Computed values

[r²SCAN+U] RbK2GdV2O8 [P-3m1]: crystallographic density Dx = 3.86 g/cm³, formation energy ΔEcp relative to the most competing phases = 1 meV per atom
[r²SCAN+rVV10] rhombohedral In3Se [R-3m, no. 166]: crystallographic density Dx = 6.73 g/cm³, formation energy ΔEcp relative to the most competing phases = 50 meV per atom, crystal binding energy relative to isolated atoms = 2.94 eV per atom, total density of states (TDOS) at EF = 0.35 per eV per atom
[r²SCAN+rVV10] cubic MgCd3Se4 [P-43m, no. 215]: crystallographic density Dx = 5.06 g/cm³, formation energy ΔEcp relative to the most competing phases = 7 meV per atom, crystal binding energy relative to isolated atoms = 2.97 eV per atom
[DFT (r2SCAN)] hexagonal NdPt2B [P6222, no. 180]: crystallographic density Dx = 13.19 g/cm³, formation energy ΔEcp relative to the most competing phases = -62 meV per atom, total density of states (TDOS) at EF = 0.25 per eV per atom
[DFT (r2SCAN)] jeppeite (K2Ti6O13): crystallographic density Dx = 3.57 g/cm³, formation energy ΔEcp relative to the most competing phases = -21 meV per atom, crystal binding energy relative to isolated atoms = 6.38 eV per atom [experiment: density = 3.3 g/cm³ (single crystal, whiskers)]
[r²SCAN+rVV10] orthorhombic Ba2PtSn6 [Amm2, no. 38]: crystallographic density Dx = 7.13 g/cm³, formation energy ΔEcp relative to the most competing phases = 109 meV per atom, crystal binding energy relative to isolated atoms = 4.04 eV per atom, total density of states (TDOS) at EF = 0.42 per eV per atom
[r²SCAN+rVV10] orthorhombic BaAg2SnS4 [I222, no. 23]: crystallographic density Dx = 5.04 g/cm³, formation energy ΔEcp relative to the most competing phases = -31 meV per atom, crystal binding energy relative to isolated atoms = 3.97 eV per atom [experiment: density = 4.99 g/cm³ (orthorhombic, single crystal, X-ray density)]
[DFT (r2SCAN)] cubic SrNd63 [Fm-3m, no. 225]: crystallographic density Dx = 6.67 g/cm³, formation energy ΔEcp relative to the most competing phases = 20 meV per atom, total density of states (TDOS) at EF = 1.33 per eV per atom
[HSEsol] zinc-blende HgSe [F-43m]: crystallographic density Dx = 8.19 g/cm³, formation energy ΔEcp relative to the most competing phases = -196 meV per atom [experiment: density = 8.25 g/cm³ (300 K)]
[DFT (r2SCAN)] rhombohedral Hf2AuAl3 [R-3m, no. 166]: crystallographic density Dx = 10.19 g/cm³, formation energy ΔEcp relative to the most competing phases = -22 meV per atom, crystal binding energy relative to isolated atoms = 5.08 eV per atom, total density of states (TDOS) at EF = 0.44 per eV per atom
[DFT (r2SCAN)] UHfZr2C4 [R3m]: crystallographic density Dx = 9.90 g/cm³, formation energy ΔEcp relative to the most competing phases = 14 meV per atom, crystal binding energy relative to isolated atoms = 7.54 eV per atom, total density of states (TDOS) at EF = 0.38 per eV per atom
[r²SCAN+rVV10] monoclinic GdIBr2 [C2/m, no. 12]: crystallographic density Dx = 4.82 g/cm³, formation energy ΔEcp relative to the most competing phases = 21 meV per atom, crystal binding energy relative to isolated atoms = 4.10 eV per atom
[r²SCAN+rVV10] NiCu2Zn5 [I4/mmm]: crystallographic density Dx = 8.62 g/cm³, formation energy ΔEcp relative to the most competing phases = 27 meV per atom, crystal binding energy relative to isolated atoms = 2.84 eV per atom, total density of states (TDOS) at EF = 0.30 per eV per atom
[r²SCAN+rVV10] monoclinic Ge5Se6 [C2/m, no. 12]: crystallographic density Dx = 5.67 g/cm³, formation energy ΔEcp relative to the most competing phases = 88 meV per atom, crystal binding energy relative to isolated atoms = 3.49 eV per atom, total density of states (TDOS) at EF = 0.36 per eV per atom
[r²SCAN+rVV10] tetragonal BeTe [P4/nmm, no. 129]: crystallographic density Dx = 4.76 g/cm³, formation energy ΔEcp relative to the most competing phases = 137 meV per atom, crystal binding energy relative to isolated atoms = 3.52 eV per atom [experiment: BeTe (F-43m): cohesive energy = 661 kJ/mol (heats of formation); BeTe (zincblende, F-43m): density = 5.09 g/cm³ (calculated (X-ray) density)]
[r²SCAN+D4] monoclinic SiSe2 [P21/c, no. 14]: crystallographic density Dx = 3.83 g/cm³, formation energy ΔEcp relative to the most competing phases = -288 meV per atom [experiment: SiSe2 (Ibam): density = 3.65 g/cm³]
[r²SCAN+rVV10] orthorhombic SrNiIr [Imma, no. 74]: crystallographic density Dx = 10.65 g/cm³, formation energy ΔEcp relative to the most competing phases = 29 meV per atom, crystal binding energy relative to isolated atoms = 4.99 eV per atom, total density of states (TDOS) at EF = 0.57 per eV per atom
[r²SCAN+D4] monoclinic AgHgBr3 [P21/m, no. 11]: crystallographic density Dx = 6.19 g/cm³, formation energy ΔEcp relative to the most competing phases = 44 meV per atom
[DFT (r2SCAN)] Er2AlTe [Cmcm]: crystallographic density Dx = 7.74 g/cm³, formation energy ΔEcp relative to the most competing phases = -22 meV per atom, total density of states (TDOS) at EF = 0.59 per eV per atom
[r²SCAN+rVV10] orthorhombic Y3Te4 [Pbam, no. 55]: crystallographic density Dx = 5.51 g/cm³, formation energy ΔEcp relative to the most competing phases = 25 meV per atom, crystal binding energy relative to isolated atoms = 4.95 eV per atom, total density of states (TDOS) at EF = 0.26 per eV per atom
[B3LYP] rhombohedral Zn8In7GeP8S8 [R3m, no. 160]: crystallographic density Dx = 4.13 g/cm³, formation energy ΔEcp relative to the most competing phases = 87 meV per atom
[r²SCAN+rVV10] orthorhombic LaPS [Pnma, no. 62]: crystallographic density Dx = 4.85 g/cm³, formation energy ΔEcp relative to the most competing phases = -70 meV per atom, crystal binding energy relative to isolated atoms = 5.54 eV per atom
[r²SCAN+U+rVV10] Mg6MnO8 [Fm-3m]: crystallographic density Dx = 3.75 g/cm³, formation energy ΔEcp relative to the most competing phases = -12 meV per atom
[r²SCAN+rVV10] Ti5TaN6 [C2/m]: crystallographic density Dx = 7.24 g/cm³, formation energy ΔEcp relative to the most competing phases = 38 meV per atom, crystal binding energy relative to isolated atoms = 7.02 eV per atom, total density of states (TDOS) at EF = 0.42 per eV per atom